DFT results

compound, symmetry, system, method, remark, substitutional energy [eV]
Ni3C, P6322, "Cu substituting for Ni, 1 in 18", SevenNet-0 (machine-learned potential), -, 0.59
Be1 Sb2, "C2/c, monoclinic", "tellurium dopant on an antimony site (Te_Sb) (site 2 of 5), 1 in 32", SevenNet-l3i5 (machine-learned potential), -, -0.52
Cu1 Pd3 Se6, "R3, rhombohedral", "iron dopant on a palladium site (Fe_Pd) (site 1 of 3), 1 in 12", r²SCAN, doubtful, 0.63
stannite-type Cu2HgSnSe4, -, "titanium dopant on a copper site (Ti_Cu), 1 in 8", r2SCAN+rVV10, doubtful: it includes the strain energy of another functional's geometry, -0.31
NaCdSb, P4/nmm, "Cu substituting for Cd, 1 in 8", HSE, doubtful: it includes the strain energy of another functional's geometry, 0.55
Al5 As3 Sb2, "Cm, monoclinic", "bismuth dopant on an antimony site (Bi_Sb) (site 1 of 2), 1 in 6", vdW-DF-C09, doubtful: it includes the strain energy of another functional's geometry, 0.58
half-Heusler TaCoSn, F-43m, "Hf substituting for Ta, 1 in 8", PET-OMat-S+D3(BJ) (machine-learned potential), -, -0.76
La2 O9 Si1 Ti2, "C2/m, monoclinic", "hafnium dopant on a lanthanum site (Hf_La) (19-fold site), 1 in 4", mBEEF, doubtful: it includes the strain energy of another functional's geometry, 2.22